We ran rev-vdW-DF2 on Ru(Me-amd)2(CO)2 adsorbed on Al-terminated RuAl(100) precovered with 2.5 CH3 per nm² (1.61 nm² cell, Me-amd: N,N'-dimethylacetamidinate) and found that its net Bader charge on the adsorbate is -2.02 e, its work function change on adsorption is -0.97 eV and its highest harmonic wavenumber of the adsorbate is 3093 cm-1. We ran RPBE on scandium trialuminide (Al3Sc) in Pm-3m, No. 221 (L12 structure, in tension along [211], other stresses relaxed) (remark: past the first instability in r2SCAN) and found that its true tensile stress (at 17.5% tensile strain) is 12.1 GPa, its true tensile stress (at 20% tensile strain) is 12.7 GPa, its true tensile stress (at 22.5% tensile strain) is 13.0 GPa, its true tensile stress (at 25% tensile strain) is 12.9 GPa and its true tensile stress (at 27.5% tensile strain) is 12.3 GPa. When interstitial B at the Σ5 (310)[001] symmetric tilt grain boundary in CsCl-type NiAl (one B atom per 0.52 nm² of boundary, pulled along its normal at 0 K with the lateral lattice held, 112-site bicrystal 5.7 Å across at its narrowest with boundaries 13 Å apart) is calculated with DFT (PBEsol) (remark: not checked against measurements; usually a few % past an instability), the ideal tensile strength (the highest normal stress) is 21.9 GPa. When N2H4 adsorbed on Mo(110) precovered with 1.1 PhMe per nm² (1.75 nm² cell) is calculated with optB88-vdW//rev-vdW-DF2 (remark: the same calculation in rev-vdW-DF2 missed its lab check on clean surfaces; the clean surface's cell may differ in width), the change in adsorption energy from the clean surface (positive if weaker) is 0.20 eV. When the gas-phase dissociative electron attachment e⁻ + ScEt2(NH2) → ScEt2 + NH2⁻ is calculated with r²SCAN-D4//ωB97X-D3(BJ) (remark: not checked against measurements), the thermochemical threshold energy at 0 K is 3.81 eV. We ran harmonic transition-state theory on optB88-vdW//rev-vdW-DF2 on the reaction Rh(C2H4)2(acac)* → Rh(C2H4)2* + acac* on Rh(211) precovered with 1.7 acac per nm² (1.78 nm² cell, acac: acetylacetonate) (remark: the same calculation in rev-vdW-DF2 missed its lab check on clean surfaces' barriers; a lower path may have been missed; DFT didn't follow the whole path; may be too fast, as any rise to the separated fragments isn't counted) and found that its log10 of the forward rate constant in s⁻¹ (200 °C) is 8.5, its log10 of the forward rate constant in s⁻¹ (300 °C) is 9.5 and its log10 of the forward rate constant in s⁻¹ (400 °C) is 10.3. We ran HSE06 hybrid DFT on polar orthorhombic (Pca21) ZrO2 with Ba on 3.12% of the cation sites and Mo on 3.12% of the cation sites (stress-free, one quasi-random Zr30BaMoO64 cell, single domain, axis 1 the long one and 3 along the polarization as counted from fluorite) (remark: not checked against measurements) and found that its piezoelectric constant d33,f of a clamped film (along c) is -5.36 pm/V. When a Zn atom (bonded to 4 O; 3.52 Å from the defect) at an O vacancy holding one H (charge +1; as H on metal; the missing O was bonded to 4 In; nearest metals In at 2.1 Å, In at 2.2 Å, In at 2.4 Å, In at 2.8 Å and Zn at 3.7 Å) in a-In-Zn-O (cation ratio In:Zn = 2:1) is calculated with r2SCAN meta-GGA (remark: such values missed their lab check; a learned potential made the glass; the structure isn't a minimum in HSE06), the quadrupole coupling C_Q of ⁶⁷Zn is -22.0 MHz and the field-gradient asymmetry η is 0.02.